Simulation summary

Fe<sub>4</sub>CoGe<sub>2</sub> (R-3m, #166)
functional: r²SCAN
magnetic moment: 1.59 μ_B/atom